Calculated properties

r²SCAN run on RbBiF6 [P42/mcm] finished: minimum bismuth–fluorine bond distance d_min = 2.00 Å, minimum rubidium–fluorine bond distance d_min = 2.74 Å
r²SCAN+rVV10 run on La₄Bi₃N₂ [C2/m] finished: minimum lanthanum–nitrogen bond distance d_min = 2.14 Å, nearest-neighbour Bi–Bi distance = 3.00 Å, minimum lanthanum–bismuth bond distance d_min = 3.23 Å
r²SCAN+U run on Li₃V₂O₂(PO₄)₂ [P1̄] finished: minimum phosphorus–oxygen bond distance d_min = 1.53 Å, minimum vanadium–oxygen bond distance d_min = 1.80 Å, minimum lithium–oxygen bond distance d_min = 1.97 Å
r²SCAN+U run on RbTlNpBr₆ [P3̄1c] finished: minimum neptunium–bromine bond distance d_min = 2.78 Å, minimum thallium–bromine bond distance d_min = 3.35 Å, minimum rubidium–bromine bond distance d_min = 3.44 Å
r²SCAN+rVV10 run on Cs₃GaPu₂Br₉ [P3̄m1] finished: minimum plutonium–bromine bond distance d_min = 2.86 Å, minimum gallium–bromine bond distance d_min = 2.95 Å, minimum cesium–bromine bond distance d_min = 4.03 Å
r²SCAN run on Ti₂Rh₂In [P4/mbm] finished: minimum titanium–rhodium bond distance d_min = 2.61 Å, minimum rhodium–indium bond distance d_min = 2.88 Å
r²SCAN run on MgCdPu2O8 [Cmmm] finished: minimum plutonium–oxygen bond distance d_min = 1.90 Å, minimum magnesium–oxygen bond distance d_min = 2.09 Å, minimum cadmium–oxygen bond distance d_min = 2.16 Å
r²SCAN run on Sc₃NSe [Cmcm] finished: minimum scandium–nitrogen bond distance d_min = 2.21 Å, minimum scandium–selenium bond distance d_min = 2.75 Å